Simulation summary

crystal & system & functional & remark & core-level C 1s binding-energy shift (relative to C bonded to 2 H, N and C in gaseous HNEtMe) [eV] \\
\hline
amorphous HfO2 with 6.7 OH per nm² & C atom (bonded to 2 H, N and C) of intact adsorbed HNEtMe, coverage 0.84 per nm² & PBEsol ΔSCF on r2SCAN+rVV10 geometries & not checked against measurements; one small patch, and a learned potential made the glass & -0.74 \\